DFT results

## bare r-SnO₂(110) (r = rutile), ligand transfer O* + CF4 → O-CF3* + F*, which hands F to a top Sn atom (originally bonded to 5 O), 1.29 nm² cell
rev-vdW-DF2//r2SCAN+rVV10 results
remark: not checked against measurements; sensitive to the slab's thickness
adsorption energy of the reactant in the initial state, negative when bound: -0.28 eV
ΔE_rxn (separated reactants → product): -1.66 eV

## surface step Co(CH₂CHCH₂)* + H* → Co* + CH₃CHCH₂* on the Co/Si-terminated CoSi₂(110) surface
harmonic transition-state theory on RPBE//rev-vdW-DF2 results
remark: the saddle is only one stage's, and another may be higher; DFT didn't follow the whole path
log10 k_fwd (s⁻¹ per site, unit coverages) at 200 °C: 7.5
log10 k_fwd (s⁻¹ per site, unit coverages) at 300 °C: 8.5
log10 k_fwd (s⁻¹ per site, unit coverages) at 400 °C: 9.2
lg(k_rev/s⁻¹) at 300 °C, site-normalised, unit coverages: -0.2

## Ga-Zn-O in the amorphous phase (Ga:Zn at. ratio 1:1), O atom (bonded to 1 Ga and 2 Zn; 2.50 Å from the defect) at an O vacancy (charge 0; the missing O was bonded to 2 Ga and 1 Zn; nearest metals Ga at 1.2 Å, Ga at 1.6 Å, Zn at 2.1 Å, Zn at 2.8 Å and Ga at 3.2 Å)
LAK on r2SCAN geometries results
remark: such values missed their lab check; a learned potential made the glass; the sign means little, as η is near 1
¹⁷O QCC (C_Q): 3.80 MHz

## oxygen vacancy in 3:1:2 amorphous In-Al-Zn oxide (In:Al:Zn cation ratio), mean over sites
DFT-HSE06 results
remark: a learned potential made the glass; not checked against measurements; the RPA puts such levels lower in energy; some of its traps are shallow in r2SCAN, and may ionise in a larger cell
(+2/0) level's depth below the conduction band minimum: -0.27 eV
energy separation EC − ET for the +2/0 transition, each charge state having made any downhill hop: -0.44 eV
+2/0 thermodynamic charge-state transition level below the conduction band minimum, one site for both charges: -0.06 eV

## Nd:ZrO₂ in the antipolar Pbca phase, 6.25 cation% Nd, with compensating V_O on 1.56% of O sites, clamped to the polar phase's (111) plane at 0% biaxial strain, in its own lowest orientation, one quasi-random Zr30Nd2O63 cell
r2SCAN+rVV10 results
average Bader charge of Nd: 2.20 e
average Bader charge of Zr: 2.69 e
average Bader charge of O: -1.35 e

## HfZrO4 (P21), Ag on Hf's site, an ordered alloy
DD-RSH-CAM results
PL band width W(300 K) for electron capture by the -2 state: 0.73 eV

## β-Ga2O3 (C2/m), C on O's site next to a vacancy of O, charge -1, spin 1/2, on the O site with 3 Ga at a mean 1.91 Å and the O site with 4 Ga at a mean 2.01 Å, about Cs symmetry, nucleus: C with 4 Ga at 1.93 to 1.96 Å, part of the defect, 4.1 Å from the atom with the most spin
DFT-HSE06 results
remark: this charge is never the stable one
smallest-magnitude principal value of the ¹³C hyperfine tensor: 27.9 MHz
intermediate-magnitude principal value of the ¹³C hyperfine tensor: 28.1 MHz
largest-magnitude principal component of the carbon-13 HFC tensor: 43.1 MHz
core-polarization contribution to the ¹³C isotropic hyperfine coupling constant: -4.93 MHz

## Ga-Zn-O in the amorphous phase (Ga:Zn at. ratio 2:1), H atom (neighbours Ga at 1.55 Å (which has 4 O), Ga at 1.94 Å (3 O); nearest O at 2.44 and 2.46 Å) at an O vacancy holding one H (charge -1; as H on metal; the missing O was bonded to 3 Ga; nearest metals Ga at 1.7 Å, Ga at 1.8 Å, Ga at 2.2 Å, Zn at 2.9 Å and Ga at 3.1 Å)
HSE06 on r2SCAN geometries results
remark: such values missed their lab check, which had only other elements; a learned potential made the glass; metals trap two of the electrons
²H QCC (C_Q): 0.089 MHz
electric field gradient asymmetry parameter: 0.06

## transition state of the gas-phase protolysis Ti(N(CH3)2)2Cl2 + HI → Ti(N(CH3)2)2ClI + HCl, singlet path
ωB97X-D3(BJ) results
imaginary frequency magnitude: 285 cm⁻¹
overall charge on the first reactant's atoms by Hirshfeld (stockholder) partitioning: 0.04 e

## zinc-blende CdTe (F-43m), Os on Cd's site, net spin 2 μB at charge 0 and 3 μB at charge -1
DFT-HSE06 results
remark: the spin is unsure; a lower electronic state was found; from an extrapolated curve; such barriers missed their lab check, and real ones can be far lower
classical hole capture barrier at charge -1 from the configuration coordinate diagram: 1.58 eV

## amorphous Al₂O₃ film on amorphous InGa₃Zn₂O₈, added S atom (bonded to 1 O at 1.67 Å, 1 Al at 2.32 Å, 1 Zn at 2.55 Å and 1 In at 2.64 Å; 1.4 Å into the amorphous InGa3Zn2O8 from the interface) at an O vacancy with added S (charge +2; 1.4 Å into the amorphous InGa3Zn2O8 from the interface) in a stack
PBEsol ΔSCF on HSE06 geometries results
remark: atoms' shifts narrowly missed their lab check; one small model of the interface; includes a wider rearrangement of the stack; an unsure alignment; atoms move off their sites
S 2p3/2 core level to amorphous InGa₃Zn₂O₈ VBM energy separation (calibrated to one measured peak): 162.39 eV

## BN (boron nitride) (F4̄3m), B-site Be at a perfect (undissociated) screw dislocation, Burgers vector 1/2⟨110⟩, line along ⟨110⟩, lowest core structure found, one defect per 10.2 Å of line
HSE06 on r2SCAN geometries results
remark: not checked against measurements
ground-state charge of the core-segregated defect with EF at the middle of the band gap: -1 e
stable q (bulk site, EF − EV = Eg/2): -1 e
bulk defect level (0/-1) above Ev: 0.23 eV

## amorphous In-Ga oxide (In:Ga = 1:5), In atom (bonded to 5 O; 3.53 Å from the defect) at an O vacancy holding two H (charge +2; as one H on metal and a hydroxyl; the missing O was bonded to 3 Ga; nearest metals Ga at 1.8 Å, Ga at 2.1 Å, Ga at 2.1 Å, Ga at 3.1 Å and Ga at 3.6 Å)
DFT-r2SCAN results
remark: not checked against measurements; a learned potential made the glass; without the cell's charged background, about 0.2 eV higher per unit of positive charge; with the core hole its sign may differ
initial-state In 1s core-level binding energy shift relative to the In average in the defect-free film: 0.26 eV
In 1s binding energy shift in the initial-state approximation, relative to the same atom without the defect: 0.17 eV

## the reaction Ir(EtCp)(cod)* → Ir(cyclo[CCH2CH2CHCHCH2CH2CH])(EtCp)* + H* on Ir(211) precovered with 5.5 H per nm², 1.82 nm² cell, cod: 1,5-cyclooctadiene
r2SCAN+rVV10//rev-vdW-DF2 results
remark: the same calculation in rev-vdW-DF2 missed its lab check on clean surfaces' barriers; an adsorbate's ring lies on the surface, and has nearly left its metal; the barrier may be far too high, as the path may not begin at the reactant's lowest pose
forward activation barrier from the adsorbed reactant: 0.65 eV

## elementary step BH₂N(C(CH₃)(NCH₃))(CH₃)* → BHN(C(CH₃)(NCH₃))(CH₃)* + H* on the (101̄1) surface of ruthenium
harmonic transition-state theory on r2SCAN+rVV10//rev-vdW-DF2 results
remark: the same calculation in rev-vdW-DF2 missed its lab check on barriers
lg(k_rev/s⁻¹) at 300 °C, site-normalised, unit coverages: 8.1
common logarithm of the reaction probability per molecule striking the surface from the gas at 300 °C: 0.0

## wurtzite gallium nitride (P6₃mc), arsenic dopant on a nitrogen site adjacent to a calcium dopant on a gallium site, charge 0, spin 1/2, about C3v symmetry, nucleus: Ga with 4 N at 1.94 to 1.95 Å, 4.52 Å from the atom with the most spin, mean of 6 alike
PBEsol on HSE06 geometries results
remark: the isotropic part lacks core polarization
⁶⁹Ga isotropic hyperfine coupling: -4.81 MHz
dipolar hyperfine coupling T(⁶⁹Ga) (A∥ = A_iso + 2T): 1.30 MHz

## Cu (copper) (Fm3̄m), Ru-Ti complex formed by replacing two Cu atoms with one Ru and one Ti, 108-site supercell, 4.40 Å apart, on lattice sites 4.37 Å apart, sharing 2 host neighbours
DFT-r2SCAN results
magnetic moment on the Ru atom: 0.00 Bohr magnetons
magnetic moment on the Ti atom: 0.00 Bohr magnetons

## Pb-doped 3C-SiC (F-43m) with 3.12% of the C sites substituted (1.5×10²¹ cm⁻³), periodic array of neutral dopants, at the undoped r2SCAN lattice, no spin-orbit coupling
LAK on r2SCAN geometries results
remark: not checked against measurements; the conduction band edge is ill-defined
energy of the lowest split conduction-band-edge level in the doped crystal relative to the undoped edge: -0.539 eV
unfolded spectral weight of the lowest component of the split conduction band minimum: 30 %
shift of the second-lowest split CBM level upon doping: 0.151 eV
spectral weight (split conduction band edge, 2nd-lowest level): 64 %

## alpha-quartz GeO2 (P3121), Mn on Ge's site
DFT-HSE06 results
remark: this method missed its lab check
highest stable charge q: 1 e

## TaN (tantalum nitride) (P6̄2m), lithium diffusing by the vacancy mechanism, on Ta's site, paired with a vacancy of Ta
RPBE on r2SCAN geometries results
remark: the same calculation in r2SCAN missed its lab check; may not be converged with the cell's size; a structure wasn't relaxed in its final electronic state
extrinsic diffusion activation energy (fixed vacancy concentration): 4.32 eV

## alpha-alumina (R3̄c), molybdenum dopant on an aluminum site, net spin 2 μB at charge +1 and 3 μB at charge 0
HISS results
remark: such values missed their lab check
vertical transition energy for radiative electron capture, initial charge state +1: 4.37 eV
E_abs for electron photoemission to the conduction band from q = 0 (vertical): 6.70 eV
vertical emission energy for radiative capture of a hole by the defect in charge state 0: 2.74 eV
vertical optical transition energy for hole ionization at q = +1: 5.08 eV

## glassy Hf₂Si₂O₅N₂, reaction Hf-O + HCl → Hf-Cl + H-O of one molecule with one Hf-O bond, at one 2.04 Å bond picked for a low transition state, with the attacked Hf bonded to 2 N and 3 O, and the leaving O to 3 Hf at angles of 100° and 143° to the bond
PBE0-D3(BJ) on r2SCAN+rVV10 geometries results
remark: the same calculation in r2SCAN+rVV10 missed its lab check on reaction energies; a learned potential made the glass; the search is unsure in glasses with a metal; the molecule splits at another bond first; the attacked bond doesn't fully break
reaction energy relative to the gas-phase molecule and the pristine glass (negative = exothermic): -1.10 eV

## HfO₂(001) (monoclinic, clean surface), O atom (bonded to O, and to 2 Hf of the surface) of intact adsorbed O3, coverage 0.95 per nm²
PBEsol ΔSCF on r2SCAN+rVV10 geometries results
remark: its lab check passed, but had no case like this; the surface is metastable, as it has a lower form; at best metastable, as a reacted form is lower; a bond of the surface opens; less sure, as electrons probably drifted into a level that the hole pulls down
binding energy Eb of the oxygen 1s level with respect to the vacuum level of the surface without adsorbates (calibrated to one measured line): 537.48 eV
O 1s chemical shift referenced to the substrate's own O 1s line: 1.30 eV

## AlN (P63mc), ordered alloy with B on 1 of 8 Al sites, wurtzite structure, neutral Al7BN8 cell of symmetry P3m1, in tension along [0001], other stresses relaxed
RPBE results
remark: not checked against measurements; the structure may change to another form before the highest stress; earlier instabilities weren't tested; the guest probably rearranges at a first, lower peak
ideal tensile strength (a later, higher peak of the true stress): 28.4 GPa

## BH₂* → BH* + H* on Rh(100)
harmonic transition-state theory on optB88-vdW//rev-vdW-DF2 results
remark: the same calculation in rev-vdW-DF2 missed its lab check on barriers
log10 k_fwd (s⁻¹) at 200 °C: 12.3
log10 k_fwd (s⁻¹) at 300 °C: 12.6
log10 k_fwd (s⁻¹) at 400 °C: 12.7
lg(k_rev/s⁻¹) at 300 °C, site-normalised, unit coverages: 10.2

## aqueous oxidation of the Si-H bond of Si-H at a corner of a ten-atom cage cut from silicon and capped with H, as on a (111) face (a cluster model of silicon) by peracetic acid with HF, 3 further explicit waters, etchant at 1 mol/L, its parts already together, one-step oxidation
PBE0-D3(BJ)/SMD//B3LYP-D4 results
remark: this method missed its lab check
relative Gibbs energy of the pre-reactive complex (25 °C, separated reactants as zero): 20.3 kJ/mol
Gibbs free energy of activation relative to the separated reactants at 25 °C (Si–O and H–O forming, Si–H and O–O breaking, 2 H transferred): 114.3 kJ/mol
Gibbs free energy of the product complex relative to the separated reactants at 25 °C: -382.2 kJ/mol

## aqueous [Ba(C3H2O4)(H2O)8], tricapped trigonal prismatic, singlet, ligand bound by 1 carboxyl O; ligand, in any protonation state: malonate
B3LYP-D4/C-PCM with no outer waters results
highest harmonic frequency: 3850 cm⁻¹

## NiAl (nickel monoaluminide) (Pm3̄m), iridium diffusing by the vacancy mechanism, starting from Ir on Al's site and a vacancy of Al, whose lowest pair has Ir moved to Ni's site
PBEsol on r2SCAN geometries results
remark: the same calculation in r2SCAN missed its lab check; a lower, disordered structure isn't counted; an upper bound
extrinsic diffusion activation energy (fixed vacancy concentration): 1.89 eV

## diamond cubic silicon (Fd3̄m), substitutional arsenic adjacent to chlorine at an interstitial site, net spin 0 μB at charge +2 and 1 μB at charge +1
DD-r2SCAN results
remark: one charge is never the lowest (negative U); the pair isn't bound at some charges
(+2/+1) level relative to the valence band maximum: 0.54 eV
(+2/+1) level's depth below the conduction band minimum: 0.60 eV

## HfSiO₄ (hafnium silicate) (I4₁/amd), silicon antisite on the hafnium site, net spin 1 μB at charge -1 and 0 μB at charge -2
DFT-r2SCAN results
remark: such barriers missed their lab check, and real ones can be far lower
classical e⁻ capture barrier (CCD curve crossing, q_initial = -1): 0.00 eV
electron capture barrier from Marcus theory (initial charge state -1): 0.01 eV
Marcus barrier for hole capture in charge state -2: 1.88 eV

## cubic diamond (Fd-3m) with 1.56% substitution of C by In (dopant density 2.8×10²¹ cm⁻³), periodic array of neutral dopants, at the undoped r2SCAN lattice, no spin-orbit coupling
HSE06 on r2SCAN geometries results
remark: not checked against measurements
total magnetic moment per dopant: 1 Bohr magnetons
local magnetic moment of In: 0.19 Bohr magnetons
magnetic moment μNN on the neighbors of In: 0.38 Bohr magnetons

## elementary step CH₃CH(CH₃)NCHCHNC(CH₃)CH₃* + O* → CH₃CH(CH₃)NCHCNC(CH₃)CH₃* + OH* on Ni(111)
harmonic transition-state theory on optB88-vdW//rev-vdW-DF2 results
remark: the same calculation in rev-vdW-DF2 missed its lab check on barriers
log10 k_fwd (s⁻¹ per site, unit coverages) at 200 °C: 3.6
log10 k_fwd (s⁻¹ per site, unit coverages) at 300 °C: 5.3
log10 k_fwd (s⁻¹ per site, unit coverages) at 400 °C: 6.6
lg(k_rev/s⁻¹) at 300 °C, site-normalised, unit coverages: 4.7